{"compound": "Ag8Zn4In", "space_group": "#12", "method": "r²SCAN", "imaginary part of the interband dielectric function at 0.5 eV": 91, "imaginary part of the interband dielectric function at 0.75 eV": 60, "imaginary part of the interband dielectric function at 1 eV": 22, "imaginary part of the interband dielectric function at 1.25 eV": 13, "imaginary part of the interband dielectric function at 1.5 eV": 11, "imaginary part of the interband dielectric function at 2 eV": 12}
{"compound": "ScNi3Ga2", "space_group": "#191", "method": "r²SCAN", "imaginary part of the interband dielectric function at 0.5 eV": 55, "imaginary part of the interband dielectric function at 0.75 eV": 51, "imaginary part of the interband dielectric function at 1 eV": 26, "imaginary part of the interband dielectric function at 1.25 eV": 22, "imaginary part of the interband dielectric function at 1.5 eV": 21, "imaginary part of the interband dielectric function at 2 eV": 12}
{"compound": "Zr6WIr5", "space_group": "#71", "method": "r²SCAN", "imaginary part of the interband dielectric function at 0.5 eV": 80, "imaginary part of the interband dielectric function at 0.75 eV": 51, "imaginary part of the interband dielectric function at 1 eV": 36, "imaginary part of the interband dielectric function at 1.25 eV": 29, "imaginary part of the interband dielectric function at 1.5 eV": 27, "imaginary part of the interband dielectric function at 2 eV": 22}
{"compound": "La3Ir2Ga4", "space_group": "#12", "method": "r²SCAN", "imaginary part of the interband dielectric function at 3 eV": 14, "imaginary part of the interband dielectric function at 5 eV": 8.7}
{"compound": "La3Pd8Zn", "space_group": "#160", "method": "r²SCAN", "imaginary part of the interband dielectric function at 0.5 eV": 55, "imaginary part of the interband dielectric function at 0.75 eV": 37, "imaginary part of the interband dielectric function at 1 eV": 30, "imaginary part of the interband dielectric function at 1.25 eV": 30, "imaginary part of the interband dielectric function at 1.5 eV": 29, "imaginary part of the interband dielectric function at 2 eV": 18}
{"compound": "CrFe2PtN", "space_group": "#123", "method": "r²SCAN", "imaginary part of the interband dielectric function at 3 eV": 13, "imaginary part of the interband dielectric function at 5 eV": 9.2}
{"compound": "Au5AlSn2", "space_group": "#12", "method": "r²SCAN", "imaginary part of the interband dielectric function at 0.5 eV": 106, "imaginary part of the interband dielectric function at 0.75 eV": 66, "imaginary part of the interband dielectric function at 1 eV": 52, "imaginary part of the interband dielectric function at 1.25 eV": 44, "imaginary part of the interband dielectric function at 1.5 eV": 34, "imaginary part of the interband dielectric function at 2 eV": 18}
{"compound": "LaZr2Rh2", "space_group": "#139", "method": "r²SCAN", "imaginary part of the interband dielectric function at 3 eV": 15, "imaginary part of the interband dielectric function at 5 eV": 11}
{"compound": "Mn3Ru", "space_group": "#63", "method": "r²SCAN", "imaginary part of the interband dielectric function at 0.5 eV": 78, "imaginary part of the interband dielectric function at 0.75 eV": 47, "imaginary part of the interband dielectric function at 1 eV": 34, "imaginary part of the interband dielectric function at 1.25 eV": 29, "imaginary part of the interband dielectric function at 1.5 eV": 27, "imaginary part of the interband dielectric function at 2 eV": 24}
{"compound": "La6In2CO", "space_group": "#225", "method": "r²SCAN", "imaginary part of the interband dielectric function at 0.5 eV": 2.3, "imaginary part of the interband dielectric function at 0.75 eV": 19, "imaginary part of the interband dielectric function at 1 eV": 19, "imaginary part of the interband dielectric function at 1.25 eV": 32, "imaginary part of the interband dielectric function at 1.5 eV": 33, "imaginary part of the interband dielectric function at 2 eV": 18}
{"compound": "AgAuIn2", "space_group": "#38", "method": "r²SCAN", "imaginary part of the interband dielectric function at 3 eV": 6.1, "imaginary part of the interband dielectric function at 5 eV": 3.0}
{"compound": "As", "space_group": "Pm-3m", "method": "r²SCAN", "imaginary part of the interband dielectric function at 0.5 eV": 13, "imaginary part of the interband dielectric function at 0.75 eV": 55, "imaginary part of the interband dielectric function at 1 eV": 15, "imaginary part of the interband dielectric function at 1.25 eV": 63, "imaginary part of the interband dielectric function at 1.5 eV": 48, "imaginary part of the interband dielectric function at 2 eV": 12}
{"compound": "LaAgAl", "space_group": "#189", "method": "r²SCAN", "imaginary part of the interband dielectric function at 3 eV": 11, "imaginary part of the interband dielectric function at 5 eV": 6.7}
{"compound": "Zr10In3Sb3", "space_group": "#189", "method": "r²SCAN", "imaginary part of the interband dielectric function at 3 eV": 11, "imaginary part of the interband dielectric function at 5 eV": 11}
{"compound": "TiNbGa", "space_group": "#194", "method": "r²SCAN", "imaginary part of the interband dielectric function at 3 eV": 16, "imaginary part of the interband dielectric function at 5 eV": 10}
{"compound": "SrRh2Cu", "space_group": "#160", "method": "r²SCAN", "imaginary part of the interband dielectric function at 0.5 eV": 40, "imaginary part of the interband dielectric function at 0.75 eV": 27, "imaginary part of the interband dielectric function at 1 eV": 23, "imaginary part of the interband dielectric function at 1.25 eV": 22, "imaginary part of the interband dielectric function at 1.5 eV": 19, "imaginary part of the interband dielectric function at 2 eV": 22}